DFT results

## CsSb2Se4 [#2], +3% (001) biaxial strain, out-of-plane dimension fixed
DFT (r2SCAN) results
harmonic mean of the directional hole effective masses: 0.900 m_0

## mercury zinc sulfide HgZn5S6 [#156]
MS2 results
harmonic mean of the directional hole effective masses: 0.583 m_0

## Cu2ZnZrS4 [I-4]
PBE+rVV10L results
remark: doubtful
harmonic mean of the directional hole effective masses: 0.870 m_0

## strontium aluminum zirconium oxide SrAl2ZrO6 [#155], under an applied pressure of 16 GPa
DFT-PBE results
remark: doubtful
harmonic mean of the directional hole effective masses: 1.091 m_0

## Al8P5As3 [Pm]
DFT-PBEsol results
harmonic mean of the directional hole effective masses: 0.347 m_0

## sodium monoxide [#224]
WC results
harmonic mean of the directional hole effective masses: 0.851 m_0

## Al2InSbAs2 [#44]
mBJ results
remark: doubtful
harmonic mean of the directional hole effective masses: 0.208 m_0

## Ga2PAs [Pmn21], +1% biaxial strain in the (001) plane
DFT (r2SCAN) results
harmonic mean of the directional hole effective masses: 0.197 m_0
strain-induced change in total energy: 1.779 meV per atom
mean in-plane stress σ∥ (positive = tensile): 1.320 GPa

## scandium indium nitride Sc5InN6 [#10], +0.8% biaxial strain parallel to (001)
DFT (r2SCAN) results
harmonic mean of the directional hole effective masses: 0.483 m_0
strain-induced change in total energy: 2.234 meV per atom
mean in-plane stress σ∥ (positive = tensile): 3.804 GPa

## lanthanum scandium oxide [#12], under an applied pressure of 3 GPa
DFT-PBE results
remark: doubtful
harmonic mean of the directional hole effective masses: 1.944 m_0

## In2SeS [P-6m2], -1.5% uniaxial strain along [11-20]
DFT (LDA) results
harmonic mean of the directional hole effective masses: 0.132 m_0

## lutetium orthoniobate [#115], under an applied pressure of 12 GPa
mBJ results
remark: doubtful
harmonic mean of the directional hole effective masses: 1.443 m_0